Computed values

1. the gas-phase dissociative ionization e⁻ + RuO2H → Ru(O)H⁺ + O + 2 e⁻: ωB97M-V//ωB97X-D3(BJ) (remark: not checked against measurements; unsure, as CCSD(T) disagrees; a ground state's spin is unsure) thermochemical threshold at 0 K 13.90 eV